| formula | case | functional | remark | result |
|---|---|---|---|---|
| the reaction N2H4* → 2 NH2* on Rh(211) precovered with 5.6 Cl per nm² | 1.07 nm² cell | RPBE//rev-vdW-DF2 | - | forward barrier E_a,fwd, referenced to the adsorbed reactant 0.89 eV; reverse activation barrier from the separately adsorbed products 1.38 eV; ΔΔE_TS (covered − clean, each vs. gas phase) 0.56 eV |
| the reaction Ru(C6H6)(tmm)* → Ru(tmm)* + C6H6* on Ru(0001) precovered with 7.5 NH per nm² | 1.59 nm² cell, tmm: trimethylenemethane | optB88-vdW//rev-vdW-DF2 | the same calculation in rev-vdW-DF2 missed its lab check on clean surfaces' barriers; the layer has a lower arrangement that the search missed; the path may rise further; only an estimate, as no saddle converged | forward barrier E_a,fwd, referenced to the adsorbed reactant 0.99 eV |